Calculated properties

compound & space group & system & method & remark & calculated E_g [eV] \\
\hline
Ga2Al5P7 & R3m & +2% uniaxial strain along [11-20] & DFT (r2SCAN) & - & 1.68 \\
tetragonal NbCs2O3F & #107 & using the Rb2NbO3F cell parameters & BLYP & - & 1.76 \\
trigonal Sn2CaS3 & #164 & at 3 GPa & r2SCANh+SOC & - & 0.85 \\
C16H11ClO & P1 & - & HSE06+D3(BJ) & - & 3.05 \\
rhombohedral InLaSe3 & #160 & - & HSE06+D3(BJ) & - & 1.30 \\
NaNi2In2 & C2/m & on the lattice of SrNi2In2 & hybrid DFT (HSE06) & - & 0.00 \\
LiCuZnHfS4 & P222 & -1% uniaxial strain along [010] & r2SCAN0 & - & 3.42 \\
monoclinic C2H9N4O4As & #9 & at 0.5 GPa & DD-r2SCANH & - & 8.58 \\
orthorhombic Al3As2Sb & #71 & - & rev-vdW-DF2 & - & 0.00 \\
trigonal ZnCdO2 & #156 & under uniaxial strain of +0.5% in the [1-100] direction & hybrid DFT (HSE06) & - & 1.29 \\
trigonal Hg5Pb3S7Se & #156 & - & DFT (LDA) & doubtful: the gap is so narrow that the bands may be crossed or inverted & 0.11 \\
tetragonal InMgCu2Ag2Sc2 & #115 & - & hybrid DFT (HSE06) & - & 0.00 \\
hexagonal magnesium sulphide & #186 & initial structure: P63mc & hybrid DFT (HSE06) & - & 4.53 \\
orthorhombic SnCl3Br & #31 & at 2 GPa & HSE06+D3 & - & 4.10 \\
orthorhombic PbMgNaCs & #40 & under uniaxial strain of -1.5% in the [001] direction & DFT-PBEsol & - & 0.00 \\
rhombohedral Zn2HgMg2Te5 & #160 & - & DFT-PBEsol & - & 0.54 \\